Task: estimate the r²SCAN+SOC result for hexagonal MgGa2 (space group P63/mmc, hexagonal) (r²SCAN geometry).
Answer: average Fermi velocity 9.20 ×10⁵ m/s

Task: estimate the harmonic transition-state theory on rev-vdW-DF2 result for RuH2(PF3)(a) → RuH(PF3)(a) + H(a) on the Ru(0001) facet (remark: this method missed its lab check on barriers; a bond is so stretched that an adsorbate may be little more than its pieces; a ligand is bound by another atom than usual; the barrier may be too low, as DFT didn't follow the whole path).
Answer: log10 of the reverse rate constant in s⁻¹ at 300 °C, per site at unit coverages 8.0

Q: What does ωB97M-V//ωB97X-D3(BJ) give for the gas-phase dissociation InOI⁻ → InO + I⁻ (remark: not checked against measurements)?
A: The ΔE_diss(0 K) is 1.21 eV.

Q: What does r²SCAN give for an O atom (of a hydroxyl; neighbours Ga at 2.00 Å (which has 4 O), In at 2.05 Å (6 O); H at 0.979 Å; 0.98 Å from the defect) at interstitial H (charge -1; as a hydroxyl; nearest metals Ga at 2.5 Å, In at 2.6 Å, Ga at 2.7 Å, Ga at 3.0 Å and Ga at 3.1 Å) in amorphous indium gallium oxide with an atomic In:Ga ratio of 1:5 (remark: not checked against measurements; a learned potential made the glass; metals trap two of the electrons, and in HSE06 such forms are almost never as stable as charge +1; without the cell's charged background, about 0.2 eV higher per unit of positive charge; with the core hole its sign may differ)?
A: The initial-state O 1s core-level binding energy shift relative to the O average in the defect-free film is -0.21 eV and the defect-induced initial-state shift in the O 1s binding energy of the same atom is -0.81 eV.

Task: estimate the r²SCAN-D4/SMD//B3LYP-D4 result for the aqueous cleavage of the Si-Cl bond of Si(OSiH3)(OH)2-Cl (a cluster model of SiO2 with leftover Cl) by F⁻ (plus 3 explicit H2O, etchant conc. 1 M, proceeding associatively) (remark: this method missed its lab check).
Answer: Gibbs free energy of activation ΔG‡ at 25 °C for the greatest climb from the reactants or any previously reached minimum 23.2 kJ mol⁻¹ and lg(k/s⁻¹) per bond from Eyring theory at 25 °C and c(etchant) = 1 mol/L 8.7

Q: What does ωB97M-V/SMD//B3LYP-D4 give for the fourth intermediate in the aqueous cleavage of the Si-N bond of Si(OSiH3)2(NH2)-NHSiH3 (a cluster model of silicon oxynitride) by F⁻ (3 further explicit waters, etchant at 1 mol/L, associative path; at this point: adduct)?
A: The Wiberg bond index of the Si–N bond to the leaving group is 0.44, the net atomic charge of the silicon centre from intrinsic atomic orbitals is 1.81 e, the IAO charge q(N) of the leaving atom is -0.96 e and the Si-F Wiberg bond order (new bond) is 0.49.

Q: What does rev-vdW-DF2 give for the reaction IrCp(CO)2* + O* → Ir(cyclo[CCHCHCHCH])(CO)2* + OH* on Ir(211) (remark: this method puts whole depositions too far uphill; a pose with a barely broken bond is lower)?
A: The ΔE_rxn (species adsorbed separately) is -0.47 eV.

Q: What does ωB97M-V//r²SCAN+rVV10 give for the reaction Si-H* + SiMe3(OMe) → Si-SiMe3* + MeOH (ligand exchange on a hydrogen-ended surface) on Si(100)-2×1 with both atoms of every dimer capped by a single H (surface cell area 1.18 nm²) (remark: not checked against measurements)?
A: The energy barrier measured from the adsorbed state is 2.08 eV, the transition-state energy relative to the separated reactants is 1.65 eV, the backward barrier from the adsorbed products is 1.31 eV and the energetic span of the reaction path, desorption included (largest rise from any state to a later one) is 2.08 eV.